crystal & symmetry & system & functional & magnetic moment [μB per atom] \\
\hline
Co$_2$NbZn & Fm$\bar{3}$m & -1.2% biaxial strain in the (001) plane & PBEsol & 0.2 \\
CrFe$_4$Pt & F$\bar{4}$3m & - & HSEsol & 2.7 \\